DFT results

orthorhombic MnCaOS (Cmc2_1); DFT-LDA (remark: not the ground state; doubtful: it includes the strain energy of another functional's geometry); formation enthalpy -1.90 eV/atom
SrMgAu2Ge2 (P-3m1); HSE06 hybrid DFT (remark: doubtful: it includes the strain energy of another functional's geometry); formation enthalpy -0.51 eV/atom
monoclinic Sb4AsPTeS3 (Cm); MS-B86bl (remark: doubtful: it includes the strain energy of another functional's geometry); formation enthalpy -0.04 eV/atom
rhombohedral calcium sulfide Ca4S3 (R-3m); PET-OMat-S (machine-learned potential); formation enthalpy -1.80 eV/atom
CaTe3O8 (C2/c); r2SCAN meta-GGA; formation enthalpy -1.54 eV/atom
monoclinic manganese cobalt selenide MnCo2Se6 (C2/m); r2SCAN+rVV10; formation enthalpy -0.44 eV/atom
Zn2HgS3 (Cmc21); PET-OMat-S (machine-learned potential); formation enthalpy -0.58 eV/atom
orthorhombic yttrium telluride Y2Te3 (Fddd); DFT (PBEsol); formation enthalpy -1.43 eV/atom
monoclinic Al3GaAs2Sb2 (Pm); DFT (PBEsol); formation enthalpy -0.24 eV/atom
orthorhombic Mg-Sc-Sn compound Mg2ScSn3 (Cmmm); OFR2 (remark: doubtful: it includes the strain energy of another functional's geometry); formation enthalpy -0.29 eV/atom
cubic cesium potassium chromium bromide Cs2KCrBr6 (Fm-3m); SevenNet-0 (machine-learned potential); formation enthalpy -1.54 eV/atom
tetragonal GeGa2Te4 (I-4); HSE06 hybrid DFT; formation enthalpy -0.23 eV/atom